compound	space group	theory	remark	ω$_{max}$(Γ) [cm^-1]
InGa$_4$AlSb$_6$	P3m1	r²SCAN	without LO-TO splitting	323